DFT results

Pd3Ni4 in No. 139 (same cell size and shape as Ni4Ag3) was studied in HSE06 hybrid DFT, where its magnetic moment equals 0.67 Bohr magnetons per atom. Mg3P2O8 in No. 64 was studied in PET-OMat-S (machine-learned potential), where its lowest zone-centre optic mode frequency (negative when imaginary) equals 171.0 cm^-1. TlSiP in R3m was studied in HSE06 hybrid DFT, where its ΔEf equals 0.16 eV per atom. Ti2HfN3 in No. 12 ((010) biaxial strain, ε = +1%) was studied in r2SCAN meta-GGA, where its electronic DOS in a window of about ±0.4 eV centered on the Fermi energy equals 0.389 states/eV per atom, its elastic strain energy equals 3.669 meV per atom and its average in-plane stress (tensile positive) equals 5.815 GPa. Within N12, SnPt6Co in No. 123 ((001) biaxial strain, ε = +1%) is found to have an atomic volume of 15.3 Å³ per atom. C22H8S6 in No. 2 was studied in r2SCAN+D3(BJ) (remark: doubtful), where its average electron effective mass equals 8.57 m_0. C6H17SbN2O5 in No. 2 (same cell size and shape as C6H17AsN2O5) was studied in HSE06+D3, where its calculated band-gap energy equals 4.19 eV. Within r2SCAN+SOC, SnCu4Mg3 in No. 139 is found to have an atomic volume of 15.5 Å³ per atom. Within HISS, YLaSbP in No. 160 is found to have an electronic DOS in a window of about ±0.2 eV centered on the Fermi energy of 0.073 states/eV per atom, a polycrystalline shear modulus in the Voigt-Reuss-Hill approximation of 45.73 GPa, an isotropic Young's modulus in the Voigt–Reuss–Hill (VRH) scheme of 113.2 GPa, a single-crystal elastic constant C11 of 125.5 GPa, a single-crystal elastic constant C12 of 37.49 GPa and a single-crystal elastic constant C13 of 49.76 GPa. Within r2SCAN meta-GGA, Mo2NbO6 in No. 136 ((100) biaxial strain, ε = +3%) (remark: doubtful) is found to have an elastic strain energy of 17.93 meV per atom. Within r2SCAN meta-GGA, Al6VTa in No. 65 is found to have an atomic volume of 15.1 Å³ per atom. AlNi6S2 in No. 107 was studied in PET-OMat-S (machine-learned potential), where its single-crystal elastic constant C44 equals 68.63 GPa, its Poisson's ratio from the Hill-averaged bulk and shear moduli equals 0.305, its polycrystalline longitudinal sound velocity equals 5.866 km s⁻¹, its polycrystalline transverse sound velocity equals 3.106 km s⁻¹ and its Debye temperature derived from elastic moduli equals 446.7 K.